Computed values

## Ag2Al2S3Se [C2]
r2SCAN meta-GGA results
effective mass of electrons: 0.22 mₑ